Computed values

At the LDA level, the point defect Ge_Al (next to 2 Ag and 10 Al) in Al6Ag5 (space group C2/m) (1 in 18) shows a D(E) averaged from about 0.4 eV below to about 0.4 eV above EF of 0.296 states/eV per atom.

At the MS-PBEl level, Nb substituting for Ta in HfTaFe4 (space group F-43m) (12.5% Nb) shows a D(E) averaged from about 0.4 eV below to about 0.4 eV above EF of 0.756 states/eV per atom, a DOS spin polarization near EF of -21.62 %, a total magnetic moment per cell of 52.55 μ_B and a largest local magnetic moment (spin contribution) of 1.985 μ_B.

According to optB88-vdW, the neutral point defect O_i in NbHf4CN4 (space group Cm) (30-atom cell) has a D(E) averaged from about 0.4 eV below to about 0.4 eV above EF of 0.262 states/eV per atom.

At the LDA level, W substituting for Zr in HfZrNi2Ge4 (space group P4mm) (1 in 4) shows a D(E) averaged from about 0.4 eV below to about 0.4 eV above EF of 0.625 states/eV per atom.

According to r²SCAN, the neutral point defect v_Ba (site 1 of 2) in ZrSc2Ba3O9 (space group P-3m1) (30-atom cell) has a D(E) averaged from about 0.4 eV below to about 0.4 eV above EF of 0.953 states/eV per atom.

According to r²SCAN, Pt substituting for Ir in Sc4IrBi2 (space group C2/c) (1 in 4) has a D(E) averaged from about 0.4 eV below to about 0.4 eV above EF of 0.610 states/eV per atom.

According to r²SCAN-L, NpSbTe (space group P4/nmm) has a D(E) averaged from about 0.4 eV below to about 0.4 eV above EF of 0.696 states/eV per atom, a DOS spin polarization near EF of 68.83 % and a largest local magnetic moment (spin contribution) of 3.768 μ_B.

According to LDA, AlTa4C3 (space group P63/mmc) has a D(E) averaged from about 0.4 eV below to about 0.4 eV above EF of 0.314 states/eV per atom.

According to r²SCAN+D3(BJ)+SOC, the point defect Cu_Pd (site 4 of 4) in AuPd8Y3 (space group Cm) (1 in 24) (remark: doubtful: the cells may differ in a second way, such as a distortion that only some of them made, so their differences needn't come from the stated change) has a D(E) averaged from about 0.4 eV below to about 0.4 eV above EF of 0.415 states/eV per atom.

At the HSE06 level, Sn3PtIr2La3 (space group P31m) shows a D(E) averaged from about 0.4 eV below to about 0.4 eV above EF of 0.378 states/eV per atom.

According to r²SCAN+SOC, a neutral Ge-on-S antisite (site 1 of 2) in La4GeAsS2 (space group P2/m) (32-atom cell) has a D(E) averaged from about 0.4 eV below to about 0.4 eV above EF of 0.234 states/eV per atom.

According to LDA, Ta4C2SeS3 (space group Pm) has a D(E) averaged from about 0.4 eV below to about 0.4 eV above EF of 0.252 states/eV per atom.

At the LDA level, MoTaGe2Si2 (space group Amm2) shows a D(E) averaged from about 0.4 eV below to about 0.4 eV above EF of 0.293 states/eV per atom.

According to LDA, the point defect Pt_Pd (next to 2 Au and 10 Pd) in AuPd7 (space group Fm-3m) (1 in 28) has a D(E) averaged from about 0.4 eV below to about 0.4 eV above EF of 1.570 states/eV per atom.

At the optB88-vdW level, the neutral point defect v_Pd in SnZn2Pd4Ge (space group P4/mmm) (32-atom cell) shows a D(E) averaged from about 0.4 eV below to about 0.4 eV above EF of 0.371 states/eV per atom.

At the GGA-PBEsol level, the point defect Sb_Sc in ZrScN2 (space group P4/mmm) (1 in 8) shows a D(E) averaged from about 0.4 eV below to about 0.4 eV above EF of 0.225 states/eV per atom.

According to r²SCAN, Ru3PtPd2Si3 (space group Pm) has a D(E) averaged from about 0.4 eV below to about 0.4 eV above EF of 0.639 states/eV per atom.

According to GGA-PBEsol, the neutral point defect Al_Ti (site 4 of 5) in Al2Cu3Ti5 (space group P3m1) (40-atom cell) has a D(E) averaged from about 0.4 eV below to about 0.4 eV above EF of 0.832 states/eV per atom.

At the HSE06 level, the point defect Sn_Al in AlRh4 (space group I4/m) (25% Sn) shows a D(E) averaged from about 0.4 eV below to about 0.4 eV above EF of 0.596 states/eV per atom.

At the HSE03 level, the neutral point defect v_W in WTaSe3Te (space group Imm2) (24-atom cell) shows a D(E) averaged from about 0.4 eV below to about 0.4 eV above EF of 0.387 states/eV per atom.

According to r²SCAN, Zr3TiCo4Ni4Zn4 (space group I-42m) has a D(E) averaged from about 0.4 eV below to about 0.4 eV above EF of 0.615 states/eV per atom.

At the r²SCAN+D3(BJ) level, the point defect N_O (3-fold site) in ZrScSr2O6 (space group C2/m) (1 in 18) shows a D(E) averaged from about 0.4 eV below to about 0.4 eV above EF of 0.639 states/eV per atom.

According to r²SCAN, Sr2MgZn (space group R3m) has a D(E) averaged from about 0.4 eV below to about 0.4 eV above EF of 0.891 states/eV per atom.

At the HSE06 level, the point defect Zr_Nb (site 1 of 2) in TiNb2Hf4C7 (space group Imm2) (1 in 4) shows a D(E) averaged from about 0.4 eV below to about 0.4 eV above EF of 0.167 states/eV per atom.